Calculated properties

According to r2SCAN molecular dynamics, one impact of a neutral 50 eV Ar atom on clean (110)-oriented tungsten surface (incident along the normal, on a line that passes 0.87 Å from W at the top and 0.84 Å from W 2.1 Å below the top, slab at 0 K, depths below the host's highest atom, negative above it) (remark: one trajectory, not a mean) has a slab KE at t = 0.8 fs of 0.00 eV, a slab KE at t = 5 fs of 0.00 eV, a slab KE at t = 9.2 fs of 0.00 eV, a slab KE at t = 13.4 fs of 0.00 eV, a slab KE at t = 17.7 fs of 0.05 eV and a slab KE at t = 22.9 fs of 3.83 eV.